Simulation summary

Ca2MgSi2 (P4/mbm, no. 127) was studied in r²SCAN, where its average volume of calcium atoms by Bader partitioning equals 14.8 Å³, its average volume of magnesium atoms by Bader partitioning equals 13.6 Å³ and its average volume of silicon atoms by Bader partitioning equals 37.1 Å³.
HfRu6Al5 (Immm, no. 71) was studied in r²SCAN, where its average volume of hafnium atoms by Bader partitioning equals 11.5 Å³, its average volume of ruthenium atoms by Bader partitioning equals 21.3 Å³ and its average volume of aluminum atoms by Bader partitioning equals 5.5 Å³.
Within r2SCAN+rVV10, PbGa2I2Br2 (C2/m, no. 12) is found to have an average volume of lead atoms by Bader partitioning of 26.1 Å³, an average volume of gallium atoms by Bader partitioning of 24.2 Å³, an average volume of iodine atoms by Bader partitioning of 47.6 Å³ and an average volume of bromine atoms by Bader partitioning of 36.8 Å³.
Ti4NiInN2 (P-6m2, no. 187) was studied in r²SCAN, where its average volume of titanium atoms by Bader partitioning equals 9.8 Å³, its average volume of nickel atoms by Bader partitioning equals 18.5 Å³, its average volume of indium atoms by Bader partitioning equals 23.7 Å³ and its average volume of nitrogen atoms by Bader partitioning equals 11.4 Å³.
NaLiTlBr3 (P21/m, no. 11) was studied in r2SCAN+rVV10, where its average volume of sodium atoms by Bader partitioning equals 9.5 Å³, its average volume of lithium atoms by Bader partitioning equals 3.7 Å³, its average volume of thallium atoms by Bader partitioning equals 32.1 Å³ and its average volume of bromine atoms by Bader partitioning equals 41.0 Å³.
Within r2SCAN+rVV10, KRhP (P4/nmm, no. 129) is found to have an average volume of potassium atoms by Bader partitioning of 34.2 Å³, an average volume of rhodium atoms by Bader partitioning of 17.1 Å³ and an average volume of phosphorus atoms by Bader partitioning of 25.6 Å³.
K3Po2S (P-62m, no. 189) was studied in r2SCAN+rVV10, where its average volume of potassium atoms by Bader partitioning equals 24.0 Å³, its average volume of polonium atoms by Bader partitioning equals 59.3 Å³ and its average volume of sulfur atoms by Bader partitioning equals 39.8 Å³.
Within r²SCAN, CeRhGe (Pnma) is found to have an average volume of cerium atoms by Bader partitioning of 20.1 Å³, an average volume of rhodium atoms by Bader partitioning of 20.0 Å³ and an average volume of germanium atoms by Bader partitioning of 18.4 Å³.
Within r²SCAN, LaRhPtSn2 (P4/nmm) is found to have an average volume of lanthanum atoms by Bader partitioning of 22.6 Å³, an average volume of rhodium atoms by Bader partitioning of 21.8 Å³, an average volume of platinum atoms by Bader partitioning of 26.4 Å³ and an average volume of tin atoms by Bader partitioning of 20.1 Å³.
Within r2SCAN+rVV10, TaSeAt (F-43m, no. 216) is found to have an average volume of tantalum atoms by Bader partitioning of 15.5 Å³, an average volume of selenium atoms by Bader partitioning of 28.7 Å³ and an average volume of astatine atoms by Bader partitioning of 37.8 Å³.
AgAl4 (Immm, no. 71) was studied in r²SCAN, where its average volume of silver atoms by Bader partitioning equals 20.6 Å³ and its average volume of aluminum atoms by Bader partitioning equals 15.2 Å³.
Within r2SCAN+rVV10, USCl3 (Imma, no. 74) is found to have an average volume of uranium atoms by Bader partitioning of 18.1 Å³, an average volume of sulfur atoms by Bader partitioning of 31.1 Å³ and an average volume of chlorine atoms by Bader partitioning of 31.0 Å³.